{"formula": "tetragonal Cu₄AuSc₅", "sg": "P4/mmm, No. 123", "case": "(101) surface plane, d_slab = 12.7 Å", "xc": "SCAN+rVV10", "workfunction [eV]": 3.70}
{"formula": "WMoGe2", "case": "(11-20) film, about 10 Å thick", "xc": "hybrid DFT (HSE06)", "workfunction [eV]": 4.47}
{"formula": "Hf4AuSnN2", "sg": "P-6m2", "case": "(11-20) surface, 6.5 Å film", "xc": "DFT (r2SCAN)", "workfunction [eV]": 3.68}
{"formula": "PtAg2", "sg": "P2/m", "case": "(100) surface, 20.8 Å film", "xc": "DFT (r2SCAN)", "workfunction [eV]": 4.76}
{"formula": "tetragonal GaPt₂YGe", "sg": "P4/nmm, No. 129", "case": "(100) surface plane, d_slab = 6.2 Å", "xc": "HISS", "workfunction [eV]": 4.18}
{"formula": "platinum", "case": "(111)-oriented film, ~9 Å thick, outermost Pt replaced by Pd", "xc": "DFT (r2SCAN)", "workfunction [eV]": 5.19}
{"formula": "BaUTe4", "sg": "C2/m", "case": "(100) surface, 6.1 Å film", "xc": "PBEsol+SOC", "workfunction [eV]": 4.09}
{"formula": "tetragonal Bi₄PdRh", "sg": "P4/mmm, No. 123", "case": "(101) surface plane, d_slab = 7.7 Å", "xc": "DFT (r2SCAN)", "workfunction [eV]": 4.23}
{"formula": "hexagonal NiPdGe", "sg": "P-62m, No. 189", "case": "(10-10) surface plane, d_slab = 10.8 Å", "xc": "DFT (r2SCAN)", "workfunction [eV]": 4.65}
{"formula": "rhombohedral PtSrBaGe", "sg": "R3m, No. 160", "case": "(11-20) surface plane, d_slab = 6.6 Å", "xc": "DFT (LDA)", "workfunction [eV]": 3.00}
{"formula": "Hg₃Eu", "case": "(0001)-oriented film, ~8 Å thick, outermost Eu replaced by Cd", "xc": "hybrid DFT (HSE06)", "remark": "doubtful: this k-mesh is coarse for a metal", "workfunction [eV]": 3.74}
{"formula": "SrTaIr", "sg": "P4/nmm", "case": "(100) surface, 9.0 Å film", "xc": "MVS", "workfunction [eV]": 3.23}
{"formula": "monoclinic SnSc₅Te₅", "sg": "C2/m, No. 12", "case": "(100) surface plane, d_slab = 12.2 Å", "xc": "BEEF-vdW", "workfunction [eV]": 4.15}
{"formula": "rhombohedral AgPd₂RhSc₄", "sg": "R-3m, No. 166", "case": "(10-10) surface plane, d_slab = 4.0 Å", "xc": "r2SCAN+D3(BJ)", "workfunction [eV]": 3.20}
{"formula": "rock salt scandium monoarsenide", "sg": "Fm-3m, No. 225", "case": "(001) surface plane, d_slab = 16.2 Å", "xc": "DFT (r2SCAN)", "remark": "doubtful", "workfunction [eV]": 4.35}
{"formula": "Cu₂PdPt", "case": "(110)-oriented film, ~8 Å thick, outermost Cu replaced by Mg", "xc": "DFT (PBEsol)", "workfunction [eV]": 4.25}
{"formula": "EuIrSn2", "sg": "Cmcm", "case": "(010) surface, 16.5 Å film", "xc": "DFT (PBEsol)", "workfunction [eV]": 2.97}
{"formula": "tetragonal zirconium monosulfide", "sg": "P4/nmm, No. 129", "case": "(100) surface plane, d_slab = 12.5 Å", "xc": "MS1", "workfunction [eV]": 3.10}
{"formula": "tetragonal Cu₂NiSi", "sg": "I-4m2, No. 119", "case": "(100) surface plane, d_slab = 3.6 Å", "xc": "r2SCAN+rVV10", "workfunction [eV]": 4.46}
{"formula": "ZrAuGa", "case": "(11-20) film, about 9 Å thick, with Zn for the outermost Au", "xc": "DFT (PBEsol)", "workfunction [eV]": 4.57}
{"formula": "tetragonal CuAgSr", "sg": "I-4m2, No. 119", "case": "(100) surface plane, d_slab = 6.4 Å", "xc": "DFT (PBEsol)", "workfunction [eV]": 3.43}
{"formula": "orthorhombic GaNiV₄", "sg": "Cmmm, No. 65", "case": "(010) surface plane, d_slab = 12.4 Å", "xc": "DFT (r2SCAN)", "workfunction [eV]": 5.16}
{"formula": "ZnNiIrSr", "case": "(11-20)-oriented film, ~8 Å thick, outermost Ir replaced by Pt", "xc": "vdW-DF2", "workfunction [eV]": 3.41}
{"formula": "CuAuZr", "case": "(100)-oriented film, ~8 Å thick, outermost Au replaced by Ti", "xc": "DFT (r2SCAN)", "remark": "doubtful", "workfunction [eV]": 3.55}
{"formula": "Hf2Co4Ga3", "sg": "C2/m", "case": "(110) surface, 11.1 Å film", "xc": "hybrid DFT (HSE06)", "remark": "doubtful", "workfunction [eV]": 3.41}
{"formula": "hexagonal RuSrGe₃", "sg": "P6₃/mmc, No. 194", "case": "(11-20) surface plane, d_slab = 12.3 Å", "xc": "DFT (PBEsol)", "workfunction [eV]": 4.19}
{"formula": "BaMg2Ag2Ga2", "sg": "R-3m", "case": "(11-20) surface, 11.3 Å film", "xc": "hybrid DFT (HSE06)", "workfunction [eV]": 3.66}
{"formula": "ScAuSn", "case": "(10-10) film, about 8 Å thick (on the ordered crystal's own axes), with Pd for the outermost Au", "xc": "hybrid DFT (HSE06)", "workfunction [eV]": 4.61}
{"formula": "tetragonal Al₃Fe₂", "sg": "I4/mmm, No. 139", "case": "(001) surface plane, d_slab = 14.2 Å", "xc": "DFT (LDA)", "workfunction [eV]": 3.39}
{"formula": "hexagonal SnIn₂Ni₆Sb", "sg": "P-6m2, No. 187", "case": "(11-20) surface plane, d_slab = 4.1 Å", "xc": "hybrid DFT (HSE06)", "workfunction [eV]": 4.42}
{"formula": "Mn₄TiZr", "case": "(10-10)-oriented film, approximately 12 Å thick", "xc": "DFT (r2SCAN)", "workfunction [eV]": 3.55}
{"formula": "trigonal Al₂CuNi₃Hf₂", "sg": "P3m1, No. 156", "case": "(11-20) surface plane, d_slab = 10.2 Å", "xc": "HSE12s", "workfunction [eV]": 4.38}